First-principles data

1. substrate-free alpha-Al₂O₃ film (R-3c corundum) with (11-20) orientation and 6 layers of cations, indexed on a 4.8 × 4.8 × 13.0 Å cell, with 4 H2O taken up on each face per 36 Å² cell: r²SCAN+rVV10 (remark: this method missed its lab check) surface energy (mean of both faces, relative to the crystal and free H2O at 0 K) -0.49 J/m^2, ΔE per adsorbed H₂O with respect to the clean film (negative when adsorption is favored) -1.677 eV